| Crystal | Space group | Functional | Result | lab value |
|---|---|---|---|---|
| PtAl3La4Ge4 | #5 | HSE06 | formation energy per atom -0.9 eV per atom | - |
| barium orthogermanate | #40 | r2SCAN+D3(BJ)-ATM | lowest ω_opt(Γ) (< 0 if imaginary) 55.22 cm⁻¹; direction-averaged optical dielectric constant 3.357; static refractive index n(0) averaged over directions 1.832 | Ba2GeO4 (orthorhombic, Pnma): refractive index 1.87 (at 589 nm, greatest principal value) |